- clean Mo(110) surface, band of the symmetric C-H stretch of CH3 bonded to C (one mode per cell) at the reacting site after the step Pt(MeCp)Me3 → Pt(MeCp)Me2* + Me*, 1.1 nm² supercell: r2SCAN+rVV10 (remark: other bonds also changed, which the equation doesn't show; the product may have lower forms) mean bond distance of the stretching bonds 1.099 angstrom, Cartesian interatomic force constant along the bond 28.3 eV/Å²
- HfZrO4 (space group Pc), Rh on Hf's site, net spin 1 μB at charge -2 and 0 μB at charge -3, in a metastable form at charge -2: DFT (r2SCAN) (remark: such values missed their lab check) Franck–Condon relaxation energy in charge state -2 after a vertical transition from charge state -3 1.11 eV, dimensionless Huang–Rhys coupling constant S for the defect relaxing in charge state -2 from its charge -3 geometry 33, ħΩ (charge -2, -2/-3 configuration coordinate) 28 meV, Franck–Condon relaxation energy in charge state -3 after a vertical transition from charge state -2 1.12 eV, dimensionless Huang–Rhys coupling constant S for the defect relaxing in charge state -3 from its charge -2 geometry 35, ħΩ (charge -3, -2/-3 configuration coordinate) 26 meV
- gaseous B(allyl)Me2, name: (allyl)dimethylborane: G0W0@ωB97X-D3(BJ)//ωB97X-D3(BJ) (remark: not checked against measurements) binding energy of occupied level 13, counted from the highest, with levels of like energy grouped 22.0 eV, binding energy of occupied level 14, counted from the highest, with levels of like energy grouped 23.1 eV, binding energy of occupied level 15, counted from the highest, with levels of like energy grouped 24.8 eV
- [RhCl(PF3)2]2/AlCl3/H2 thermal ALD process for RhAl on Al/Rh-terminated RhAl(110), doses: 10 Pa for 2 s then 100 Pa for 10 s then 100 Pa for 10 s, with 5 s purges: a mean-field microkinetic model on optB88-vdW//rev-vdW-DF2 (worse than guessing on published processes) (remark: this model missed its lab check; growth from the precursor alone may be false; self-limited growth, off the film's composition, with solid Rh2P favoured) net Al gain per ALD cycle at a substrate temperature of 300 °C 0.16 atoms/nm², net Rh gain per ALD cycle at a substrate temperature of 300 °C 6.6 atoms/nm², net Al gain per ALD cycle at a substrate temperature of 400 °C 0.0067 atoms/nm²
- AlN (aluminum nitride), strontium dopant on an aluminum site ($\mathrm{Sr_{Al}}$), charge 0, spin 1/2, about Cs symmetry, nucleus: Al with 4 N at 1.85 to 1.90 Å, 1.9 Å from the atom with the most spin, mean of 2 alike: r2SCAN on HSE06 geometries net spin within the atom's Voronoi cell -0.006 electrons
- Ge(100) slab with HCl uptake of 0.8 molecules per square nanometre, built from the bare p(2×2) surface with buckled dimers, surface unit cell of 1.28 nm²: RPBE//r2SCAN+rVV10 (remark: r2SCAN+rVV10 missed its lab check on level shifts) vacuum-level shift ΔE$_{vac}$ from the unmodified surface, with the slab-interior potential as reference 0.27 eV
- bixbyite In2O3 (space group Ia-3), Mo on In's site next to interstitial F, charge +1, spin 1/2, on the In site with 6 O at a mean 2.19 Å, about C1 symmetry, nucleus: O with 1 Mo at 1.94 Å and 3 In at 2.27 to 2.31 Å, 1.94 Å from the atom with the most spin: r2SCAN on HSE06 geometries ¹⁷O nuclear quadrupole coupling e²Qq/h 2.76 MHz, net spin within the atom's Voronoi cell 0.048 electrons
- transition state in the aqueous cleavage of the Ge-H bond of GeH2(GeH3)-H (a cluster model of germanium) by F⁻ with NH4⁺, 3 further explicit waters, etchant at 1 mol/L, its parts already together, direct path with no adduct; at this point: Ge-F forms, Ge-H breaks and H transfer: ωB97M-V/SMD//B3LYP-D4 bond order (Wiberg) of the Ge–H linkage to the departing fragment 0.30, IAO net charge q(Ge) of the central atom 0.58 e, IAO charge on the leaving H -0.21 e, Wiberg bond index of the forming Ge–F bond 0.36
- antipolar orthorhombic (Pbca) ZrO2 with Ga on 6.25% of the cation sites and compensating vacancies on 1.56% of the O sites, clamped to the polar phase's (001) plane at -1% biaxial strain, in its own lowest orientation, one quasi-random Zr30Ga2O63 cell: HSE06 on r2SCAN+rVV10 geometries (remark: not checked against measurements) energy of the highest filled state with respect to the polar Pca2_1 film's, with the anions as the alignment reference -0.06 eV, conduction-band offset relative to the polar Pca21 film (anion-aligned) 0.00 eV
- amorphous Ga-Zn oxide (Ga:Zn = 1:1), O atom (bonded to 3 Ga and 1 Zn; 3.30 Å from the defect) at interstitial H (charge -1; as a hydroxyl; nearest metals Ga at 2.4 Å, Zn at 2.5 Å, Zn at 2.5 Å, Ga at 2.8 Å and Ga at 3.0 Å): LAK on r2SCAN geometries (remark: such values missed their lab check; a learned potential made the glass; metals trap two of the electrons; the sign means little, as η is near 1) NQCC C_Q for ¹⁷O -2.23 MHz
- surface dissociation step AlH$_2$* + * → AlH* + H* on Al/Ru-terminated RuAl(110): rev-vdW-DF2 (remark: this method missed its lab check) energy barrier for the surface reaction from the adsorbed initial state 0.06 eV
- amorphous In-Ga mixed oxide with a molar In-to-Ga ratio of 1:1, O atom (bonded to 1 In and 2 Ga at 1.85 to 2.17 Å), defect-free quenched configuration #6: LAK on r2SCAN geometries (remark: such values missed their lab check; a learned potential made the glass) NQCC C_Q for ¹⁷O 3.61 MHz
- Mo interstitial in a-As$_2$Se$_3$, net charge +3, Fermi energy at midgap, cell average over ground-state sites: r2SCAN+rVV10 on r2SCAN geometries (remark: not checked against measurements; a learned potential made the glass; the guest binds to a flaw of the glass in some cells) E$_{sol}$ vs. bulk Mo 1.35 eV, insertion energy relative to an isolated Mo atom -4.64 eV
- V$_2$N (divanadium nitride) (space group P-31m), Be impurity, rich limits from the elemental reference phases or the onset of spontaneous vacancy formation, neglecting secondary compound phases: RPBE on r2SCAN geometries (remark: not checked against measurements) equilibrium interstitial diffusion activation energy Q in the V-rich limit, measured from its lowest-energy site 2.82 eV, equilibrium interstitial diffusion activation energy Q in the N-rich limit, measured from its lowest-energy site 3.80 eV
- breakdown of COH already adsorbed on Si/Ti-terminated Ti$_5$Si$_3$(0001) into OH* and adsorbed C: harmonic transition-state theory on optB88-vdW//rev-vdW-DF2 (remark: the same calculation in rev-vdW-DF2 missed its lab check on barriers; the program warned about an electronic state; an adsorbed atom has sunk below the surface) log10 of the reverse rate coefficient in s⁻¹ per surface site at 300 °C, for unit coverages of the reacting species -31.3
- monoclinic HfO2 (space group P21/c), S on O's site next to Ti on Hf's site, charge -1, spin 1/2, on the O site with 3 Hf at a mean 2.08 Å, about C1 symmetry, nucleus: O with 1 Ti at 2.02 Å and 3 Hf at 2.10 to 2.20 Å, 2.02 Å from the atom with the most spin: PBEsol on HSE06 geometries (remark: the sign means little, as η is near 1) ¹⁷O nuclear quadrupole coupling e²Qq/h 0.68 MHz